Calculated properties

DD-PBE0 on HSE06 geometries run on α-Al2O3 (R-3c, no. 167), Y_Al-O_i associate, charge -1, spin 1/2, about C1 symmetry (remark: this charge is never the stable one) finished: net spin on all the Al atoms = -0.03 electrons, net spin on all the O atoms = 1.01 electrons, net spin on all the Y atoms = 0.01 electrons
r²SCAN on HSE06 geometries run on AlN, Pd_Al center, charge +1, spin 1, about C3v symmetry finished: net spin on all the Al atoms = 0.07 electrons, net spin on all the N atoms = 1.13 electrons, net spin on all the Pd atoms = 0.80 electrons